[mBJ] WO3 [Pm-3m], Sn substituting for W, 1 in 8: net spin moment of the cell = 2 μB, largest spin moment on one atom = 0.189 μB